compound & symmetry & case & functional & remark & result & experiment \\
\hline
WC-type WN & - & at 16 GPa & PET-MAD-S 1.6 (machine-learned potential) & without LO-TO splitting & highest phonon wavenumber at q = 0 (without LO–TO splitting) 483 1/cm & - \\
beta-InSe & P63/mmc & - & DFT (LDA) & doubtful: it includes the strain energy of another functional's geometry & enthalpy of formation -0.46 eV per atom & InSe (phase not stated): formation enthalpy = -28.2 kcal/mol, or -0.611 eV/atom (298 K, combustion calorimetry) \\